Calculated properties

Calculations on a Ga dangling bond (backed by three N) near the interface of Al2SiO5 on GaN(0001) (0.9 Å into the GaN from interface 1, the Ga face, (0001), of GaN against Al2SiO5, total charge 0, reaction: Ga• + HF → Ga-F + H) with r2SCAN+rVV10 (remark: one path at one site in one model; the start is hardly a minimum; not checked against measurements) yield an activation barrier in the forward direction of 0.02 eV and a reaction energy, ΔE of -0.65 eV.

With r2SCAN-D4//ωB97X-D3(BJ), we obtain for the gas-phase dissociative electron attachment e⁻ + GaMe(OH)2 → Ga(OH)2⁻ + CH3 (remark: not checked against measurements) a minimum energy thermochemically required for the reaction at 0 K of 1.03 eV.

Calculations on SiH₂Cl₂* dissociation to SiH₂Cl* + Cl* on Ni-terminated δ-Ni₂Si(100) (cell axes ordered b < a < c) with r2SCAN+rVV10//rev-vdW-DF2 (remark: not checked against measurements) yield a reaction energy with each species adsorbed separately of -0.66 eV.

Calculations on an O atom (bonded to 3 Ga; 3.79 Å from the defect) at an O vacancy (charge 0; the missing O was bonded to 3 Ga; nearest metals Ga at 1.5 Å, Ga at 1.8 Å, Ga at 2.1 Å, Ga at 3.2 Å and Ga at 3.5 Å) in amorphous In-Ga oxide (In:Ga = 1:5) with LAK on r2SCAN geometries (remark: such values missed their lab check; a learned potential made the glass) yield an oxygen-17 quadrupolar coupling C_Q of 4.67 MHz.